{"compound": "lead manganese oxide PbMn₂O₆", "space_group": "No. 162", "system": "(112̄0) surface plane, 9.8 Å film", "method": "DFT (PBEsol)", "remark": "not the ground state", "surface formation energy [J m⁻²]": 0.64}
{"compound": "Sc₂ZrAl₅ intermetallic", "space_group": "No. 139", "system": "(100) surface plane, 10.2 Å film", "method": "SevenNet-0 (machine-learned potential)", "surface formation energy [J m⁻²]": 1.31}
{"compound": "Ba2RhNi2", "space_group": "R-3m", "system": "(10-10) surface, 3.7 Å film", "method": "HISS", "remark": "doubtful: it includes the strain energy of another functional's geometry", "surface formation energy [J m⁻²]": 0.43}
{"compound": "ordered W₀.₇₅Mo₀.₂₅", "space_group": "No. 139", "system": "(100) surface plane, 6.7 Å film", "method": "hybrid DFT (HSE06)", "remark": "doubtful: it includes the strain energy of another functional's geometry", "surface formation energy [J m⁻²]": 3.75}